[r²SCAN+rVV10] α-quartz SiO2(10-10) with 7.6 vicinal silanols per nm², after adsorbing 3.1 HF per nm², 1.31 nm² cell: avg. Bader partial charge prior to modification, surface Si binding 1 added F = 3.36 e, mean net atomic charge (Bader) after modification, surface Si with 1 added F neighbours = 3.37 e, pre-modification average Si–O back-bond distance (bonds that remain unbroken) at surface Si sites that bind 1 added F = 1.616 Å, post-modification average Si–O back-bond distance (unbroken bonds) at surface Si sites with 1 added F = 1.605 Å
[r²SCAN+rVV10] 6.0 nm⁻² HCl adsorbed on β-Si3N4(10-10) with 4.5 nm⁻² NH2 and 4.5 nm⁻² NH, 1.32 nm² cell: avg. Bader partial charge prior to modification, surface Si binding 1 added Cl = 3.21 e, mean net atomic charge (Bader) after modification, surface Si with 1 added Cl neighbours = 3.17 e, pre-modification average Si–N back-bond distance (bonds that remain unbroken) at surface Si sites that bind 1 added Cl = 1.733 Å, post-modification average Si–N back-bond distance (unbroken bonds) at surface Si sites with 1 added Cl = 1.709 Å
[r²SCAN+rVV10] bare In0.5Ga0.5As(110) following chlorine adsorption, 16.5 × 10¹⁴ cm⁻² Cl added, 1.46 nm² cell (remark: a rebuilt layer, which a real surface needn't reach; the alloy is an ordered stand-in): average Bader charge before modification on lifted surface Ga bonded to 4 added Cl = 0.67 e, mean Bader charge after the modification, lifted surface Ga bonded to 4 Cl of the added atoms = 1.65 e
[r²SCAN+rVV10] initially bare tetragonal SrTiO3(001), SrO-ended, after replacing 5.0 O per nm² by 2 F each, 1.21 nm² cell (remark: a rebuilt layer, which a real surface needn't reach): avg. Bader partial charge prior to modification, surface Sr binding 4 added F = 1.61 e, mean net atomic charge (Bader) after modification, surface Sr with 4 added F neighbours = 1.68 e, pre-modification average Sr–O back-bond distance (bonds that remain unbroken) at surface Sr sites that bind 4 added F = 2.644 Å, post-modification average Sr–O back-bond distance (unbroken bonds) at surface Sr sites with 4 added F = 2.724 Å
[r²SCAN+rVV10] initially bare 4H-SiC(11-20) after adsorption of 7.5 HCl per nm², 1.07 nm² cell: avg. Bader partial charge prior to modification, surface C binding 1 added H = -2.76 e, mean net atomic charge (Bader) after modification, surface C with 1 added H neighbours = -2.27 e, pre-modification average C–Si back-bond distance (bonds that remain unbroken) at surface C sites that bind 1 added H = 1.793 Å, post-modification average C–Si back-bond distance (unbroken bonds) at surface C sites with 1 added H = 1.848 Å
[r²SCAN+rVV10] AlN(10-10), with one OH on each top Al and one H on each top N, after adsorbing 8.6 HCl per nm², 0.93 nm² cell (remark: a rebuilt layer, which a real surface needn't reach; the starting surface has a lower form): average Bader charge before modification on lifted surface Al bonded to 4 added Cl = 2.52 e, mean Bader charge after the modification, lifted surface Al bonded to 4 Cl of the added atoms = 2.51 e, average length of the intact Al–N back bonds before surface modification (lifted surface Al bonded to 4 added Cl) = 1.896 Å, final mean length of the Al–N back bonds that survive modification, for surface Al lifted and bonded to 4 added Cl = 2.000 Å
[r²SCAN+rVV10] bare W(110) following nitrogen adsorption, 10.6 × 10¹⁴ cm⁻² N added, 0.85 nm² cell (remark: a rebuilt layer, which a real surface needn't reach): avg. Bader partial charge prior to modification, surface W binding 2 added N = -0.07 e, mean net atomic charge (Bader) after modification, surface W with 2 added N neighbours = 0.73 e, pre-modification average W–W back-bond distance (bonds that remain unbroken) at surface W sites that bind 2 added N = 2.716 Å, mean bond distance from surface W carrying 2 added N to its back-bonded W neighbors, intact bonds, after modification = 2.800 Å